| crystal | symmetry | system | functional | remark | result | experiment |
|---|---|---|---|---|---|---|
| (100)-oriented InZnZr₂ surface | No. 139 | 4.3 Å thick | BEEF-vdW | doubtful: it includes the strain energy of another functional's geometry | specific surface energy 1.42 J m-2 | - |
| Al₂GaPSb₂ | No. 8 | - | WC | - | computed lowest direct band-gap energy E_dir 0.866 eV | - |
| (010)-oriented MoO₈VW₂ surface | No. 35 | 10.2 Å thick | LDA | - | net spin moment 0.06 μB per atom | - |
| CFeY | No. 131 | - | r2SCAN+rVV10 | - | DOS within ~0.4 eV of EF 0.644 states/eV per atom; electron spin polarization in an energy window around EF -45.47 %; highest spin moment of any atom 1.877 μ_B | - |
| AlBN2 | P3m1 | Ge substituting for B, 1 in 9 | PBEsol | - | M_tot per cell 0.999 μ_B; highest spin moment of any atom 0.191 μ_B | - |
| Tl₃Yb | - | (111) thin film, ≈8 Å thick, Tl → Pt substitution at the outermost Tl sites | HSE06 | doubtful | E_vac − EF 3.86 eV | - |
| ilmenite-type O₃TiZn | - | Mo(Ti) center, site fraction 1/8 | TPSSh | - | computed largest spacing between adjacent energy levels near the Fermi level 2.340 eV; computed electronic gap between occupied and empty levels 0.887 eV; M_tot per cell 2 μ_B; highest spin moment of any atom 1.525 μ_B | undoped O3TiZn (R-3): band gap = 3.06 eV |
| (111)-oriented F₆PdRb₂ surface | No. 225 | 19.8 Å thick | PET-MAD-S 1.6 (machine-learned potential) | - | specific surface energy 0.14 J m-2 | - |
| HfNi₄Ti₅Zn₂ | No. 139 | - | GAM | doubtful: it includes the strain energy of another functional's geometry | formation energy from the elements -0.19 eV atom⁻¹ | - |
| BaCu₂F₂S₂Sr | No. 99 | neutral v(F) center, 32-atom cell, chemical potentials of the pure elements | SevenNet-l3i5 (machine-learned potential) | - | E_form 5.55 eV | - |
| (100)-oriented Pt₂RhZn surface | No. 139 | 5.8 Å thick | r2SCAN | - | net spin moment 0.02 μB per atom | - |
| CrZrCN | R3m | (11-20) surface, 4.7 Å film | PBEsol | not the ground state | average nearest-neighbor distance 1.965 Å; film thickness t from the outermost nuclear positions 3.366 Å; shortest interatomic distance 1.790 Å | - |
| GaNOZn | No. 26 | - | r2SCAN | - | V/N 11.7 Å³/atom | - |
| NbCoCuIn | F-43m | - | PBEsol | - | aggregate compressional wave velocity VP 5.059 km s⁻¹; transverse elastic wave velocity in the polycrystal 2.226 km s⁻¹; Debye temperature ΘD from the average sound velocity 307.4 K | - |
| (100)-oriented BeNaP surface | No. 129 | 9.4 Å thick | WC | - | computed lowest direct band-gap energy E_dir 1.218 eV | - |
| Sc2NO | C2/c | (001) surface, 4.4 Å film | WC | - | DOS within ~0.2 eV of EF 0.408 states/eV per atom | - |
| AsIn₇Sb₆ | No. 8 | Cd(In) center (site 7 of 7), site fraction 1/21 | LDA | - | DOS within ~0.4 eV of EF 0.147 states/eV per atom | - |
| C₂NTaTi₂ | No. 164 | - | PBEsol | - | V/N 10.1 Å³/atom | - |
| Nb2PdSi2 | P4/mbm | - | r2SCAN | - | formation energy from the elements -0.62 eV atom⁻¹ | - |
| CaScZn₄ | No. 216 | Lu(Sc) center, site fraction 1/4 | rMS-RPBEl | - | substitution energy E_sub 0.03 eV | - |
| CaMg₄Pd₂ | No. 136 | - | optB88-vdW | - | DOS within ~0.4 eV of EF 0.413 states/eV per atom | - |
| (100)-oriented AlCo₂Ti₂ surface | No. 127 | 10.1 Å thick | r2SCAN | - | average nearest-neighbor distance 2.436 Å; film thickness t from the outermost nuclear positions 8.894 Å; shortest interatomic distance 2.331 Å | - |
| NaCl-type GaTe | - | P(Te) center, site fraction 1/16 | r2SCAN | - | DOS within ~0.4 eV of EF 0.362 states/eV per atom | - |
| ordered Zr₀.₅Ti₀.₅Te₂ | No. 10 | Sc(Zr) center, site fraction 1/4 | r2SCAN+rVV10 | - | substitution energy E_sub -0.40 eV | - |
| chalcopyrite CuGaS₂ | - | Zn(Ga) center, site fraction 1/8 | r2SCAN | - | unit-cell edge length a 5.304 Å; lattice constant c 10.57 Å; ⟨dNN⟩ (dopant site, 4-fold coordination) 2.318 Å; per-atom volume change ΔV/V0 -0.033 % | - |
| (010)-oriented Cu₂InPd₃ surface | No. 65 | 18.5 Å thick | SevenNet-l3i5 (machine-learned potential) | - | specific surface energy 0.94 J m-2 | - |
| Ba₂O₉SrV₃ | No. 164 | - | r2SCAN | - | crystal density 6.127 g/cc; average nearest-neighbor distance 2.110 Å; unit-cell edge length a 5.524 Å; lattice constant c 6.759 Å; mean interatomic distance between barium and its 12 nearest neighbouring atoms 2.769 Å; mean interatomic distance between strontium and its 12 nearest neighbouring atoms 2.746 Å | - |
| Ca4AuZn | P4/mmm | neutral Ar interstitial, 24-atom cell, from the pure elements | r2SCAN | - | E_form 2.56 eV | - |
| Cu₃SbSe₄ | No. 215 | Bi(Se) center, site fraction 1/16 | HSE06 | - | DOS within ~0.4 eV of EF 0.227 states/eV per atom | - |
| HfSSe₃Ti | No. 6 | two-dimensional (2D) nanosheet, number of layers: 2 | HISS+SOC | - | computed bandgap energy 0.76 eV | - |
| K₂PdTe₂ | No. 36 | - | r2SCAN+SOC | - | formation energy from the elements -0.93 eV atom⁻¹ | - |
| (110)-oriented Pb₃Se₄Sn surface | No. 123 | 9.1 Å thick | HISS | - | electron affinity 3.59 eV | - |